Computed values

TM predicts that orthorhombic NbTiSr$_{2}$B$_{8}$ in Immm (remark: doubtful: it includes the strain energy of another functional's geometry) has an enthalpy of mixing ΔH$_{mix}$ from the P6/mmm end members SrNbB$_{4}$ and SrTiB$_{4}$ of -2.410 meV atom⁻¹.